Computed values

crystal, symmetry, system, method, remark, result
Si-N cleavage reaction in the SiN_x wet etch by aqueous H3PO4 (model cluster Si(OH)3-NHSi(NH2)3), -, "associative attack at 1 molar etchant, with 3 more water molecules included explicitly", B3LYP-D4/C-PCM, this method missed its lab check; ωB97M-V's Si-N barriers are far below those from measured etch rates, rise in G at 25 °C evaluated between the same two points as the ωB97M-V barrier 66.4 kJ/mol
"Cl-covered monoclinic HfO2(-111), 9.2 Cl atoms/nm²", -, "ligand transfer Cl* + Zn(CH3)2 → CH3* + ZnCl(CH3), which hands CH3 to a top Hf atom (originally bonded to 4 O and 3 Cl), periodic surface cell, 1.31 nm² in area", ωB97M-V//r2SCAN+rVV10, r2SCAN+rVV10 missed its lab check on barriers; a far lower form of the product probably exists; includes the strain of a crowded layer, reverse barrier height referenced to the adsorbed products 0.05 eV
reaction Al(Me-amd)I* → AlI* + Me-amd* on Al-terminated Ni2Al3(10-11), -, "Me-amd: N,N'-dimethylacetamidinate", r2SCAN+rVV10//rev-vdW-DF2, this method puts whole depositions too far uphill, ΔEr (each adsorbed species calculated separately) 0.05 eV
"hydroxylated bixbyite In2O3(111), with 3.4 bridging OH per nm²", -, "reaction O-SnCl3* + H2O → O-SnCl2(OH)* + HCl (co-reactant's ligand exchange; following O-H* + SnCl4 → O-SnCl3* + HCl; the grafted Sn is bonded to one O and one OH of the surface), 1.78 nm² cell", RPBE//r2SCAN+rVV10, r2SCAN+rVV10 missed its lab check on barriers; no saddle was found; the barrier may be largely the molecule's release from another site, Ea (relative to the adsorbed state) 0.99 eV
reaction Al(N(CH3)2)(MeCp)* → Al(N(CH3)2)* + (MeCp)* on Al-terminated D023-ZrAl3(110), -, -, harmonic transition-state theory on RPBE//rev-vdW-DF2, -, "log₁₀ of the forward rate constant kf (s⁻¹) at 200 °C 6.9; log₁₀ of the forward rate constant kf (s⁻¹) at 300 °C 7.9; log₁₀ of the forward rate constant kf (s⁻¹) at 400 °C 8.6; log10 kb (s⁻¹ per site, unit coverages) at 300 °C 10.1"
"Si(GeH3)3-H + H2O2 + HCl in water, oxidation at the Si-H bond (cluster model of SiGe)", -, "3 additional explicit water molecules, 1 M preassociated etchant, single-step oxidation", LC-ωPBE-D3(BJ)/SMD//B3LYP-D4, this method missed its lab check; the change with temperature is unreliable, "log₁₀(k_TST/s⁻¹) per bond (80 °C, [preassociated etchant] = 1 M) -11.9"
amorphous InGaZnO4 of low density (5.24 g/cm³), -, "Ga atom (with a share of the trapped electrons; neighbours O at 1.87, 1.89 and 1.92 Å; nearest metal Zn at 2.35 Å; 3.46 Å from the defect) at interstitial H (charge -1; as a hydroxyl; nearest metals Zn at 2.6 Å, In at 2.7 Å, Ga at 3.4 Å, Ga at 3.5 Å and Zn at 3.6 Å)", r2SCAN meta-GGA, "such values missed their lab check; a learned potential made the glass; metals trap two of the electrons, and in HSE06 such forms are almost never as stable as charge +1; includes a lasting rearrangement of the glass; the sign means little, as η is near 1", ⁷¹Ga quadrupolar coupling constant C_Q -24.9 MHz; quadrupolar asymmetry parameter ηQ 0.98
Ru at the coincidence interface of Ir(111) with TiN(001), -, "one solute atom per 1.02 nm², matched at 16:11 surface cells, rotated by 4.3°, TiN strained by 3.6% and 0.3%", DFT (PBEsol), "the same calculation in r2SCAN missed its lab check; an idealized interface, with no sites tried inside the TiN", "effect of solute on work of separation, per solute atom, Rice-Wang (positive = cohesion-enhancing, negative = embrittling), Ir-side fracture surface carrying the solute -0.08 eV"
4H-SiC, -, "B_C–Si_C complex, 4H polytype, charge 0, spin 1/2, on the quasi-cubic site of C and the quasi-cubic site of C, about C1 symmetry, nucleus: Si with 4 Si at 2.16 to 2.20 Å, part of the defect, 2.95 Å from the atom with the most spin", DD-PBE0 on HSE06 geometries, -, net unpaired spin inside the atomic Voronoi polyhedron 0.176 electrons
α-Al2O3, R-3c, "Hf on Al's site next to a vacancy of Al, charge -1, spin 1/2, about C1 symmetry, nucleus: Hf with 6 O at 1.89 to 2.23 Å, part of the defect, 7.06 Å from the atom with the most spin", r2SCAN on HSE06 geometries, -, net unpaired spin inside the atomic Voronoi polyhedron 0.000 electrons
Ru, #194, "cobalt atoms randomly occupying ruthenium lattice sites, 12.0 per 100 host sites, ferromagnetic initial configuration", DFT (PBEsol), -, mean absolute value of the on-site magnetic moments mi 0.02 Bohr magnetons; largest absolute magnetic moment on any atom 0.71 Bohr magnetons
N_O defect in a-In-Ga-O (In/Ga = 1/5), -, -, DD-PBE0, "a learned potential made the glass; not checked against measurements, and a related check on crystals missed", "σ(ΔE_rxn) over sites for filling V_O from ½N2 (q = 0 → -1, EF = EC) 0.60 eV"
periodic bulk crystal of MnCl2, R-3m, etch reaction MnCl2(s) + iPrOH(g) → MnCl(OiPr)(g) + HCl(g), HSE06-D3(BJ)//r2SCAN+rVV10, only r2SCAN+rVV10 has a lab check's verdict, ΔE_overall per atom removed 3.28 eV
ZnO, -, "Cu_Zn–N_O complex, most stable configuration of each charge state", r2SCAN meta-GGA, not checked against measurements, (0/-) thermodynamic transition level above the valence band edge 1.03 eV; ∂(ε(0/-1) − E_VBM)/∂P 4 meV/GPa; rate of change with pressure of EC − ET for the (0/-1) level 6 meV/GPa
Co-doped Σ5 (001) twist grain boundary in fcc Ir, -, one solute per 0.74 nm² of boundary area, DFT (PBEsol), only its sign in r2SCAN was checked against measurements, "Rice-Wang embrittlement energy per solute atom, signed negative for embrittlers and positive for cohesion enhancers, solute at its lowest-energy site on either fracture surface 0.35 eV"
(2×1)-reconstructed Si0.5Ge0.5(100) surface with each dimer atom capped by a single H, -, "band of the antisymmetric deformation of CH3 bonded to C (mixed with the scissor of CH2 bonded to C and N; antisymmetric deformation of CH3 bonded to N; 8 modes per cell) at the reacting site after the step Si-H* + Hf(NEtMe)4 → Si-Hf(NEtMe)3* + HNEtMe, computational cell 1.2 nm² in area", r2SCAN+rVV10, not checked against measurements; one random arrangement of the alloy; the product may have lower forms, out-of-plane IR intensity per cell 10 km/mol